A silver-on-platinum substitution in fluorite-type PtAl2 (1 out of 8) was studied in vdW-DF3-opt1, where its density of states N(E) averaged over approximately E_F ± 0.4 eV equals 0.380 states/eV per atom.